Calculated properties

CaCuO<sub>2</sub> (P4/mmm, no. 123) by DFT-PBEsol => formation energy -1.88 eV per atom